{"compound": "zircon-type hafnium silicate", "system": "Ni_i diffusion, q=+2, unpaired electrons: 2", "method": "RPA+ on r2SCAN's orbitals", "remark": "this method missed its lab check", "migration barrier along [0 0 1] [eV]": 0.77}
{"compound": "Si3N4", "space_group": "P63/m", "system": "Li migration by the interstitial mechanism, β-phase, charge +1", "method": "HSE", "migration barrier along [0 0 1] [eV]": 0.03}